- Ga2Al2PSb3 (P-4m2, tetragonal): HSE06 theoretical bandgap energy 1.13 eV
- NaCl-type LiH: r²SCAN theoretical bandgap energy 3.63 eV
- Sr2TiMnO6 (P4/mmm, tetragonal), external pressure of 12 GPa: PBEsol (remark: not the ground state) theoretical bandgap energy 0.00 eV
- CaTiO3 (R3m, rhombohedral): PBEsol theoretical bandgap energy 2.29 eV; vs expt.: CaTiO3 (Pnma): band gap 3.5 eV (powder)
- ordered Zr0.75Hf0.25O2 (P-4m2, tetragonal), (110)-plane biaxial strain: +3%: PBE theoretical bandgap energy 4.05 eV
- Sn4Ge7Si (P3m1, trigonal), (0001)-plane biaxial strain: -0.8%: PBE theoretical bandgap energy 0.00 eV
- ordered Hg0.5Zn0.5Se (P3m1, trigonal), external pressure of 3 GPa: PBEsol theoretical bandgap energy 0.00 eV
- TeSO6 (R-3, rhombohedral), external pressure of 1.5 GPa: HSE06@PBE theoretical bandgap energy 2.87 eV
- Ge9Si7 (Pm): HSE06 theoretical bandgap energy 0.85 eV
- Ga7AlN2Sb6 (R3m, rhombohedral): HSE03 theoretical bandgap energy 0.00 eV
- MoSiC2 (P3m1, trigonal), external pressure of 16 GPa: PBEsol theoretical bandgap energy 0.00 eV
- Ca2BiTaO6 (I4/m), at 4 GPa: HSE06@PBE theoretical bandgap energy 3.53 eV